Task: estimate the DFT (r2SCAN) result for Ca2RhIn6 (space group P-3m1).
Answer: mean Bader basin volume V$_{Bader}$ of Ca 15.5 Å^3, mean Bader basin volume V$_{Bader}$ of Rh 24.4 Å^3 and mean Bader basin volume V$_{Bader}$ of In 27.5 Å^3

Task: estimate the r2SCAN+rVV10 result for monoclinic MoO$_2$(OH)$_2$·H$_2$O (space group Pc).
Answer: number of electrons in occupied 4d states per Mo atom 3.4, centroid of the occupied Mo 4d PDOS (E$_{VBM}$ = 0) -4.01 eV, number of electrons in occupied 2p states per O atom 4.8, centroid of the occupied O 2p PDOS (E$_{VBM}$ = 0) -2.54 eV, number of electrons in occupied 1s states per H atom 0.3 and centroid of the occupied H 1s PDOS (E$_{VBM}$ = 0) -5.96 eV

Task: estimate the DFT (r2SCAN) result for Mg5PdGa4 (space group P4/mmm).
Answer: ħω_p 8.07 eV, root-mean-square Fermi velocity 12.1 ×10⁵ m/s, ρ$_{0λ}$ product 9.73 ×10⁻¹⁶ Ω m², lowest free-carrier plasma energy 6.97 eV, maximum plasma frequency 8.57 eV and product of resistivity and electron mean free path along the most favourable axis 8.95 ×10⁻¹⁶ Ω m²

Task: estimate the DFT (r2SCAN) result for trigonal Fe$_8$Mo$_3$Hf (space group P3m1).
Answer: number of electrons in occupied 5d states per Hf atom 3.2, mean energy of the filled hafnium 5d states measured from the Fermi level -2.34 eV, number of electrons in occupied 4d states per Mo atom 5.4, mean energy of the filled molybdenum 4d states measured from the Fermi level -2.15 eV, number of electrons in occupied 3d states per Fe atom 6.7 and mean energy of the filled iron 3d states measured from the Fermi level -2.62 eV

Task: estimate the r2SCAN+rVV10 shifted to the HSE06 gap result for PrTbH2Cl4 (space group P-6m2).
Answer: real part of the refractive index at 589 nm with the electric field perpendicular to c 2.05 and n (E ∥ c, λ = 589 nm) 1.90

Q: What does r2SCAN+U give for triclinic TcCr$_2$AsO$_6$ (space group P1)?
A: The N$_v$ at 300 K is 3.7e+20 cm^-3, the VB1–VB2 splitting in the spin channel of the VBM is 0.88 eV and the separation of the valence-band edges of the two spin channels is 0.52 eV.

Q: What does DFT (r2SCAN) give for BaMgPdAu (space group R3m)?
A: The Fermi-level DOS including spin-orbit effects is 0.30 per eV per atom.

Q: What does DFT (r2SCAN) give for orthorhombic FeTiGe (space group Pnma)?
A: The d$_{NN}$(Fe–Ge) is 2.43 Å and the d$_{NN}$(Ti–Ge) is 2.60 Å.

Q: What does r2SCAN+rVV10 give for AgSnTe2 (space group R-3m)?
A: The real permittivity ε′ at 633 nm is 2.6 and the optical dielectric constant (imaginary part, 633 nm) is 13.

Q: What does DFT (r2SCAN) give for monoclinic AuAg$_5$F$_4$ (space group Cm)?
A: The modulus of rigidity (G) is 10.6 GPa, the E-modulus is 30.5 GPa, the Poisson's ratio ν is 0.43, the mass density is 8.35 g/cm3, the bulk modulus B is 72.4 GPa and the universal elastic anisotropy (A$_U$) is 8.0.

Task: estimate the DFT (r2SCAN) result for cubic Pt$_3$Se$_4$ (space group Fd-3m).
Answer: Im ε$_{inter}$ at ħω = 0.5 eV 19, Im ε$_{inter}$ at ħω = 0.75 eV 13, Im ε$_{inter}$ at ħω = 1 eV 31, Im ε$_{inter}$ at ħω = 1.25 eV 31, Im ε$_{inter}$ at ħω = 1.5 eV 26 and Im ε$_{inter}$ at ħω = 2 eV 21

Task: estimate the r2SCAN+rVV10 result for triclinic C$_8$H$_{15}$ClFNO$_4$ (space group P-1).
Answer: energy above the convex hull 192 meV atom⁻¹, E$_{coh}$ 4.35 eV per atom and mass density 1.48 g/cm3